{"compound": "monoclinic HfO2(010) between Pt(111) electrodes", "system": "Pt atom (bonded to 9 Pt at 2.72 to 2.94 Å; in the electrode's outer plane) in a stack", "method": "PBEsol ΔSCF on r²SCAN geometries", "remark": "atoms' shifts narrowly missed their lab check; one small model of the interface", "core-level Pt 4f binding-energy shift (relative to the mean line inside the electrode) [eV]": -0.49, "initial-state part of the Pt 4f shift (relative to the mean line inside the electrode) [eV]": -0.64, "final-state (screening) part of the Pt 4f shift (relative to the mean line inside the electrode) [eV]": 0.15}
{"compound": "pair of Pt(111) electrodes separated by amorphous SiO2", "system": "Pt atom (bonded to 1 O at 2.00 Å and 9 Pt at 2.72 to 2.86 Å; in the electrode's outer plane) in a stack", "method": "LAK ΔSCF on r²SCAN geometries", "remark": "atoms' shifts narrowly missed their lab check; one small model of the interface; the stack has a lower, rebuilt form", "core-level Pt 4f binding-energy shift (relative to the mean line inside the electrode) [eV]": 0.41}